Al-for-Si substitution at the (110) twin interface in MnP-type NiSi, substituted for the most compressed Si atom, one solute atom per 0.68 nm² of grain boundary by DFT-r2SCAN (remark: not checked against measurements) => segregation energy relative to a substitutional site in bulk NiSi (negative = favorable segregation) -0.33 eV